Calculated properties

| Crystal | Space group | Case | Method | Remark | Result |
|---|---|---|---|---|---|
| monoclinic (P21/c) HfO2 with Co on 3.12% of the cation sites and compensating vacancies on 1.56% of the O sites | - | stress-free, one quasi-random Hf31CoO63 cell | PBEsol | - | mean static relative permittivity at constant strain 18.0; ε_min^S (static, smallest principal value) 15.0; middle eigenvalue of the static dielectric tensor at fixed strain 18.8; maximum principal static dielectric constant, strain-clamped 20.3 |
| EtSH adsorbed on hydroxylated monoclinic HfO2(-111), with 2.3 terminal OH and 2.3 bridging OH per nm² | - | coverage 0.76 per nm², intact | RPBE-D3//r2SCAN+rVV10 | not checked against measurements | adsorption energy (negative if bound) -0.96 eV |
| Hf₀.₅Zr₀.₅O₂:Si (6.25 cat%) in the monoclinic P21/c phase | - | clamped to the polar phase's (001) plane at +1% biaxial strain, in its own lowest orientation, one quasi-random Hf15Zr15Si2O64 cell | PBEsol | not checked against measurements | smallest pseudocubic lattice constant 5.068 angstrom; pseudocubic lattice parameter b_pc, with a_pc ≤ b_pc ≤ c_pc 5.137 angstrom; maximum pseudocubic lattice parameter 5.336 angstrom |
| clean Ru(0001) surface | - | reaction HfCp(NMe2)3 → C11H22HfN3* + H* (by C-H scission; HfCp(NMe2)3 = (cyclopentadienyl)tris(dimethylamido)hafnium) at a full inhibitor layer of trimethoxy(propyl)silane (bound by Si(nPr)(OMe)3 → SiC6H15O3* + ½ H2; 1.9 per nm²), 1.57 nm² cell | optB88-vdW//r2SCAN+rVV10 | not checked against measurements; the inhibitors move aside, over an unknown barrier | reaction energy with the products still adsorbed, referenced to the separated reactants 0.51 eV |
| hafnium nitride | Fm3̄m, no. 225 | Ni-on-N substitution, rich limits set by the pure elements or spontaneous vacancies, ignoring other compounds | r2SCAN | not checked against measurements | dissolution energy of Ni from bulk Ni (Hf-rich) 1.48 eV; dissolution energy of Ni from bulk Ni (N-rich) 2.36 eV |
| B3 aluminum arsenide | - | Ta-on-Al substitution, neutral, 2 unpaired electrons | r2SCAN + T-matrix and Boltzmann transport | this method missed its lab check; leaves out scattering by the defect's spin or reorientation | defect concentration for a 10% reduction in lattice thermal conductivity at 300 K 1.8e+18 cm⁻³; defect concentration for a 50% reduction in lattice thermal conductivity at 300 K 3e+19 cm⁻³ |
| Σ21 (111) twist grain boundary in fluorite CoSi2 | - | - | RPBE | not checked against measurements; may include another fault beside the boundary; a lower structure may exist | interfacial energy of the grain boundary 0.886 J/m2 |
| subsurface interstitial P under the Rh(110) surface | - | 1.6 P atoms/nm², most stable site 2.15 to 4.3 Å deep | RPBE on rescaled rev-vdW-DF2 geometries | the same calculation in rev-vdW-DF2 missed its lab check on pure metals; metastable, as a structure with a displaced host atom lies lower | E_abs = E(host + P) − E(host) − [E(PH₃, gas) − 3/2 E(H₂, gas)] 0.91 eV; energy relative to the adsorbed state P* 3.09 eV |
| aqueous-phase reaction of two molecules of HF with the Si model cluster Si(SiH₃)F₂-SiH₃ that breaks the Si–Si bond | - | 3 further explicit waters, etchant at 1 mol/L, its parts already together, associative path | ωB97M-V/SMD//B3LYP-D4 | this method missed its lab check | electronic energy change on forming the reactant complex from the isolated reactants -30.8 kJ/mol; ΔE_elec of TS1 (Si-F formation) vs. separated reactants -32.4 kJ/mol; adduct-intermediate electronic energy measured from the reactants at infinite separation -35.5 kJ/mol; electronic energy of the second transition state relative to the separated reactants (Si-Si breaks and 3 H transfers) 36.5 kJ/mol; ΔE_el(separated reactants → product complex) -178.8 kJ/mol |
| amorphous InGaZnO₄ generated with a cooling rate of 270 K/ps | - | O atom (bonded to 3 In and 1 Zn; 3.06 Å from the defect) at an O vacancy (charge 0; the missing O was bonded to 1 In, 1 Ga and 1 Zn; nearest metals Zn at 1.3 Å, Ga at 2.0 Å, In at 2.4 Å, Ga at 3.2 Å and Ga at 3.5 Å) | HSE06 on r2SCAN geometries | such values missed their lab check; a learned potential made the glass | ¹⁷O quadrupole coupling constant (C_Q) 2.08 MHz |
| aqueous cleavage of the Si-O bond of Si(OH)-O at a corner of the cage Si4O6, whose other corners bear H (a cluster model of SiO2) by OH⁻ | - | 3 further explicit waters, etchant at 1 mol/L, associative path | B3LYP-D4/C-PCM | this method missed its lab check | Gibbs free energy at 25 °C of the upper point relative to the lower point (points taken from the ωB97M-V barrier) 69.4 kJ/mol |
| SiI₂N(CH₃)₂/C49-TiSi₂(021) (Si-terminated, a < c < b) | - | - | rev-vdW-DF2 | some starts fell apart, so it may be short-lived | Bader charge on the adsorbate (net) -0.71 e; adsorption-induced work function shift Δφ for a surface area of 1.36 nm² per adsorbate -0.70 eV; highest harmonic vibrational frequency of the adsorbate 3040 cm⁻¹ |
| gaseous SiHBr2 | - | name: dibromosilyl radical | ωB97M-V//ωB97X-D3(BJ) | not checked against measurements | VIE 8.59 eV; vertical electron affinity (VEA) 1.73 eV; adiabatic EA 2.64 eV; vertical detachment energy (VDE) of the anion 3.30 eV |
| isolated W adatom on Cu(111) whose top layer contains In at a fraction of 1/4 | - | - | transition-state theory on PBEsol with r2SCAN+rVV10's prefactor | not checked against measurements; the adatom is metastable, as it's lower once it enters or rearranges the surface; functionals disagree on its spin; the added element's arrangement is assumed | site-to-site jump frequency per path along the easiest direction at 25 °C 0.23 s⁻¹; site-to-site jump frequency per path along the easiest direction at 100 °C 90 s⁻¹; site-to-site jump frequency per path along the easiest direction at 250 °C 81000 s⁻¹; site-to-site jump frequency per path along the easiest direction at 400 °C 3.5e+06 s⁻¹ |
| MoN(CO)_ads → MoN_ads + CO_ads on Mo₂N(001) (β phase, Mo/N surface termination) | - | - | harmonic transition-state theory on RPBE//rev-vdW-DF2 | the saddle is mainly another motion than the bond's breaking | lg(k_fwd/s⁻¹) at 200 °C 9.9; lg(k_fwd/s⁻¹) at 300 °C 10.5; lg(k_fwd/s⁻¹) at 400 °C 11.0; log10 of the reverse rate constant in s⁻¹ at 300 °C, per site at unit coverages 13.1 |
| Si substituting for Co at the coincidence interface of Si-terminated CoSi2(111) with N-terminated wurtzite AlN(000-1) | - | one antisite atom per 1.10 nm², matched at 9:13 surface cells, rotated by 13.9°, AlN strained by 0.7% and 0.7% | r2SCAN | not checked against measurements; an idealized interface, with no sites tried inside the AlN | lowest segregation energy, referenced to a substitutional site in bulk CoSi₂ (negative values favour segregation) -0.74 eV |
| gaseous HfCpF3 | - | name: (cyclopentadienyl)trifluorohafnium | binary-encounter-Bethe (BEB) theory on Hartree-Fock orbitals with an ωB97M-V threshold | not checked against measurements; Hartree-Fock's electronic state may differ from DFT's | Maxwellian-averaged ionization rate coefficient at an electron temperature of 2 eV 2.8e-16 m³/s; Maxwellian-averaged ionization rate coefficient at an electron temperature of 3 eV 2.2e-15 m³/s; Maxwellian-averaged ionization rate coefficient at an electron temperature of 5 eV 1.5e-14 m³/s; Maxwellian-averaged ionization rate coefficient at an electron temperature of 10 eV 8.6e-14 m³/s |
| amorphous In-Ga-Zn-O (In:Ga:Zn = 4:1:1) | - | In atom (bonded to 5 O; 3.57 Å from the defect) at an O vacancy holding one H (charge -1; as H on metal; the missing O was bonded to 2 In and 1 Ga; nearest metals In at 1.7 Å, In at 1.8 Å, In at 2.1 Å, In at 3.0 Å and In at 3.6 Å) | r2SCAN | such values missed their lab check, which had only other elements; a learned potential made the glass; it may ionize in a larger cell; metals trap two of the electrons, and in HSE06 such forms are almost never as stable as charge +1 | ¹¹⁵In NMR quadrupolar coupling parameter C_Q 209 MHz; EFG tensor asymmetry 0.70 |
| lone Au adatom at a square-microfaceted A step on Co(0001) | - | - | r2SCAN+rVV10 | this method missed its lab check on metal adatoms | ΔE_ads at the bottom of the step, from the free atom (negative for exothermic adsorption) -4.205 eV |
| gaseous Rh(C2H4)(CO)⁺ | - | singlet, cation of: carbonyl(ethylene)rhodium | ωB97X-D3(BJ) | a ground state's spin is unsure | net atomic charge of rhodium in the Hirshfeld scheme 0.61 e; Hirshfeld group charge of the ethene (C2H4) moiety 0.24 e; Hirshfeld charge of the carbonyl ligand 0.15 e |
| amorphous In-Ga-Zn-O (In:Ga:Zn = 5:1:6) | - | Zn atom (bonded to 4 O; 3.27 Å from the defect) at an O vacancy holding one H (charge -1; as H on metal; the missing O was bonded to 4 In; nearest metals In at 1.7 Å, In at 2.2 Å, In at 2.3 Å, In at 2.6 Å and In at 3.7 Å) | r2SCAN | not checked against measurements; a learned potential made the glass; it may ionize in a larger cell; metals trap two of the electrons, and in HSE06 such forms are almost never as stable as charge +1; without the cell's charged background, about 0.2 eV higher per unit of positive charge; with the core hole its sign may differ | Zn 1s binding energy shift in the initial-state approximation, relative to the Zn mean in the pristine film 0.02 eV; defect-induced initial-state shift in the Zn 1s binding energy of the same atom -0.21 eV |
| amorphous In-Ga-Zn-O (In:Ga:Zn = 1:2:1) | - | O atom (neighbours Ga at 1.85 Å (which has 4 O), Ga at 1.86 Å (3 O), Zn at 2.02 Å (4 O); 3.07 Å from the defect) at an O vacancy (charge +1; the missing O was bonded to 3 Ga; nearest metals Ga at 1.7 Å, Ga at 2.7 Å, Ga at 3.2 Å, Zn at 3.3 Å and Zn at 3.4 Å) | r2SCAN | not checked against measurements; a learned potential made the glass; this form is never the stable one in HSE06 | ¹⁷O Fermi contact term -65.4 MHz; ¹⁷O hyperfine coupling A_xx (smallest-magnitude principal value) -52.7 MHz; intermediate-magnitude ¹⁷O A-tensor principal component -52.7 MHz; largest-magnitude principal value of the ¹⁷O hyperfine tensor -90.9 MHz |
| amorphous In-Ga-Zn-O (In:Ga:Zn = 3:1:2) | - | O atom (bonded to 1 In, 1 Ga and 2 Zn; 2.99 Å from the defect) at an O vacancy holding one H (charge +1; as H on metal; the missing O was bonded to 2 In and 2 Zn; nearest metals Zn at 1.9 Å, In at 2.1 Å, In at 2.9 Å, Zn at 3.1 Å and Ga at 3.1 Å) | HSE06 on r2SCAN geometries | such values missed their lab check; a learned potential made the glass | ¹⁷O quadrupole coupling constant (C_Q) 3.01 MHz |
| the reaction Al(C2H5)3* → Al(C2H5)2* + C2H5* on Al-terminated Al3Ti(110) | - | - | RPBE//rev-vdW-DF2 | it probably has a faster way to split; no saddle, as the path falls straight to the products; a reactant or product has no intact minimum; further bonds break past the saddle | highest energy on the proposed pathway, relative to the vapour-phase reactant 0.16 eV |
| zinc-blende GaAs | F-43m | vacancy of As next to a vacancy of Ga, charge -1, spin 1/2, about Cs symmetry, nucleus: Ga with 4 As at 2.46 Å, 4.03 Å from the atom with the most spin, mean of 2 alike | r2SCAN on HSE06 geometries | this charge is never the stable one | atomic spin population (Voronoi partitioning) 0.018 electrons |
| the gas-phase dissociation LaH(vinyl)2⁺ (rearranged) → LaH(vinyl) + C2H3⁺ | - | - | ωB97M-V//ωB97X-D3(BJ) | not checked against measurements | dissociation energy (T = 0 K) 6.89 eV |
| gaseous Ti(NEt2) | - | name: (diethylamido)titanium | binary-encounter-Bethe (BEB) theory on Hartree-Fock orbitals with an ωB97M-V threshold | not checked against measurements; its ionization threshold is unsure; Hartree-Fock's electronic state may differ from DFT's; a ground state's spin is unsure | maximum of the total ionization cross section σ_ion(E) for electron collisions 17.6 Å²; electron energy E_max at peak ionization cross section 70 eV |
| the reactant complex of the gas-phase oxidative addition Mo(CO)5 + HI → MoHI(CO)5 | - | singlet | PW6B95-D3(BJ)//ωB97X-D3(BJ) | not checked against measurements | enthalpy change from the free reactants at 298 K -71.2 kJ/mol |
| AlPt | P2₁3, no. 198 | off-center Cl on the Pt site | r2SCAN | - | defect relaxation volume (216-site supercell) 9.1 Å3; shortest defect–Al distance 2.36 angstrom; Δr(Cl), displacement of the defect atom from the site centre 0.69 angstrom; Bader charge of the Cl defect atom -1.05 e |
| B4 zinc oxide | - | complex formed by a Cu-on-Zn substitution and a Zn-site vacancy, charge -2, spin 1/2, about Cs symmetry, nucleus: O with 3 Zn at 1.95 to 1.96 Å and 1 Cu at 2.08 Å, 2.08 Å from the atom with the most spin, mean of 2 alike | DD-PBE0 on HSE06 geometries | - | isotropic ¹⁷O hyperfine constant A_iso -23.5 MHz; b(¹⁷O) in A∥ = a + 2b -7.46 MHz; C_Q(¹⁷O) 0.74 MHz; atomic spin population (Voronoi partitioning) 0.038 electrons |
| the reaction Al(C2H5)2* + TaBr5* → Al(C2H5)2Br* + TaBr4* on Al-terminated Al3Ta(110) | - | - | RPBE//rev-vdW-DF2 | a lower minimum lies just before the saddle | activation energy relative to the separately adsorbed reactants 0.23 eV |
| c-indium oxide | - | N-on-O substitution, charge 0, spin 1/2, about C1 symmetry, nucleus: In with 5 O at 2.10 to 2.21 Å and 1 N at 2.48 Å, 2.48 Å from the atom with the most spin | DD-PBE0 on HSE06 geometries | the isotropic part lacks core polarization | ¹¹⁵In isotropic hyperfine constant -190 MHz; axial hyperfine parameter b for indium-115 (with A∥ = a + 2b) 16.5 MHz |